Simulation summary

2H-WS2 (P63/mmc) substitutionally doped with carbon to 7.7×10²⁰ cm⁻³ (2.08% of the sulfur sites), bulk layered crystal, periodic array of neutral dopants, at the undoped r2SCAN+rVV10 lattice, no spin-orbit coupling by HSE06 on r2SCAN+rVV10 geometries (remark: not checked against measurements; one dopant per cell can't show mixed charge states) → host-band free-carrier count per dopant 0.00
bare Ni(111) slab, C atom (in C2H5; bonded to 2 H and C, and to 3 Ni of the surface) of the adsorbed product of the step ZnEt2 → ZnEt* + Et*, coverage 1.20 per nm² by RPBE ΔSCF on r2SCAN+rVV10 geometries (remark: its lab check passed, but had no case like this; the product may have lower forms) → C 1s core-level binding energy relative to EF (calibrated against one experimental peak) 284.09 eV
potassium-doped HfO2, antipolar orthorhombic phase (Pbca), 6.25% of cation sites doped, 4.69% of oxygen sites vacant as compensation, stress-free, one quasi-random Hf30K2O61 cell by HSE06 on r2SCAN+rVV10 geometries (remark: not checked against measurements) → calculated electronic band gap (counting any defect levels) 5.5 eV
Si2N2O, recoiling O atom, sinoite structure, axes c < b < a, bonded to 2 Si, 200-atom cell at 0 K, kicked about 3° off [100], 18° from pointing at a bonded neighbour, on a line that passes 0.5 Å from the Si atom 1.6 Å ahead, one trajectory after a recoil of 35.7 eV by PBEsol on r2SCAN geometries (remark: not checked against measurements) → E_stored (relaxed defect configuration) 7.89 eV
a-Ta2O5 between two TiN(001) contacts (5.2 extra O/nm²), Ti atom (bonded to 6 N at 1.77 to 2.42 Å; bonded to the added N; 0.3 Å outside the electrode's outer plane) at N on O's site (2.0 Å into the amorphous Ta2O5 from the electrode's outer plane) in a stack by r2SCAN ΔSCF (remark: atoms' shifts narrowly missed their lab check; one small model of the interface) → Ti 2p chemical shift relative to the same atom in the absence of the defect -0.56 eV
amorphous In-Zn mixed oxide with a molar In-to-Zn ratio of 1:5, metal with a share of the trapped electrons at interstitial H (charge -1; with two electrons trapped on metals) by HSE06 on r2SCAN geometries (remark: such values missed their lab check, which had only other elements; a learned potential made the glass; most sites may ionize in a larger cell; most sites include a lasting rearrangement of the glass; most sites are probably less stable than at charge +1) → ¹¹⁵In C_Q magnitude (mean of 14 In sites) 285 MHz, minimum magnitude of the ¹¹⁵In quadrupolar coupling constant C_Q over 14 In sites 128 MHz, ¹¹⁵In C_Q magnitude (max. of 14 In sites) 432 MHz, ¹¹⁵In C_Q magnitude std. dev. (1σ, 14 In sites) 102 MHz, average absolute ¹¹⁵In quadrupole coupling constant C_Q for the 7 sites where In is bonded to 3 O 347 MHz, average absolute ¹¹⁵In quadrupole coupling constant C_Q for the 6 sites where In is bonded to 4 O 218 MHz
3C-carborundum, Zn-on-Si substitution, 3C polytype, charge 0, spin 1, about C3v symmetry by DD-PBE0 on HSE06 geometries (remark: such values missed their lab check; not corrected for spin contamination) → ZFS parameter D (spin-spin only) 1818 MHz, magnitude of the zero-field splitting parameter E (spin-spin contribution only) 0.00 MHz
a-As2Se3, reaction Se-Se + H2 → Se-H + H-Se of one molecule with one Se-Se bond, at one 2.37 Å bond picked for a low product, with the attacked Se bonded to 1 Se and 1 As, and the leaving Se to 1 Se and 1 As at an angle of 97° to the bond by rev-vdW-DF2 on r2SCAN+rVV10 geometries (remark: not checked against measurements; a learned potential made the glass) → E(pre-reaction complex) − E(empty glass) − E(free molecule) 0.22 eV
bare rutile GeO2(110), ordered monolayer of the phosphonic acid C10H6F17O3P (R-PO(OH)2 → RPO3H* + H*, R = 1H,1H,2H,2H-perfluorodecyl, H* on a surface anion) by BEEF-vdW on rev-vdW-DF2 geometries (remark: this kind of calculation missed its lab check; sensitive to the slab's thickness; at one density or more, a proton has passed between the heads, so the equation gives their average form; at one density or more, protons moved, so the layer isn't quite the equation's product) → grafting density giving the lowest per-molecule energy (of 2.24, 2.8 and 3.74) 2.24 molecules/nm²
added aluminum atom in sp²-hybridized amorphous BN, charge +1, mean over cells by PBEsol on r2SCAN geometries (remark: not checked against measurements; the glass is a bond-switching model; may be too low, as a lower state was found; charge or spin leaves the guest in some cells; a lower path may be missing) → energy barrier to migrate 10 Å from the most stable site 4.06 eV
Si(111) bearing one F per top Si atom, following adsorption of 1.7 F per nm², reaction F(g) → F(surface), 1.15 nm² cell by rev-vdW-DF2//r2SCAN+rVV10 (remark: r2SCAN+rVV10 missed its lab check on metals; a rebuilt layer, which a real surface needn't reach) → mean reaction energy between zero coverage and this coverage -4.39 eV
wurtzite gallium mononitride, complex formed by an As-on-N substitution and a Ca-on-Ga substitution, charge +2, spin 1/2, about C1 symmetry by DD-PBE0 on HSE06 geometries → integrated spin density summed over all As sites 0.42 electrons, integrated spin density summed over all Ca sites 0.02 electrons, integrated spin density summed over all Ga sites 0.12 electrons, integrated spin density summed over all N sites 0.44 electrons
rhombohedral LaAlO3 (R-3c), Mg on Al's site next to Si on Al's site, in its lowest form at each charge by DD-r2SCAN (remark: rough, as the host's stress is far from linear; the supercell may bias an open shell's anisotropy; not checked against measurements) → lowest principal value of the force dipole tensor at defect charge q = +1, Fermi level at the top of the valence band (positive when it dilates the crystal) -3.2 eV, intermediate principal value of the elastic dipole tensor (positive = expansive) for charge state +1, Fermi level at the VBM 6.8 eV, maximum principal elastic dipole, charge +1, EF − E_VBM = 0 (positive for expansion) 7.4 eV
Si2Cl6* dissociating to SiCl2SiCl3* + Cl* on Co/Si-terminated CoSi(100) at 2.6 Me-amd/nm², 1.56 nm² cell, Me-amd: N,N'-dimethylacetamidinate by optB88-vdW//rev-vdW-DF2 (remark: the same calculation in rev-vdW-DF2 missed its lab check on clean surfaces' barriers; the saddle has no imaginary mode on a rigid slab; the clean surface's cell may differ in width) → TS energy shift, covered minus clean surface, gas-referenced 0.25 eV
CuBe (Pm-3m), (111) surface, 15.4 Å slab, relaxed in the 1×1 cell, cut between atomic planes 0.77 Å apart, with Cu outermost on one side and Be on the other, on the side cut with Cu outermost, for the Cu atom 1.26 Å below the outermost atom by DFT (r2SCAN) → outward displacement from the ideal bulk position 0.09 angstrom, lateral atomic relaxation from the bulk-truncated position 0.00 angstrom, net Bader charge -1.14 e, minimum Cu-Be distance 2.263 angstrom
Co at the Σ9 (221)[1-10] symmetric tilt grain boundary in fcc Ir, substituting for Ir, 4.51 solute atoms per nm² by r2SCAN + Landauer transport (remark: this method missed its lab check on pure metals' clean boundaries; the functionals differ widely on the added resistance; what a magnetic solute adds depends strongly on the functional; may not be converged) → spin-up resistance-area product 1.89 fΩ m², spin-down RA product 1.58 fΩ m²